Computed values

compound, symmetry, case, method, remark, smallest-magnitude principal value of the ¹⁷⁷Hf hyperfine tensor [MHz], intermediate-magnitude principal value of the ¹⁷⁷Hf hyperfine tensor [MHz], largest-magnitude principal value of the ¹⁷⁷Hf hyperfine tensor [MHz]
monoclinic HfO2, No. 14, "Co interstitial defect, charge 0, spin 1/2, about C1 symmetry, nucleus: Hf with 7 O at 2.06 to 2.28 Å and 1 Co at 2.71 Å, 2.71 Å from the atom with the most spin", hybrid DFT (HSE06), "hardly checked against measurements for such a metal; the orbital term is left out, and may be large; the isotropic part lacks core polarization", -0.31, -0.79, -13.9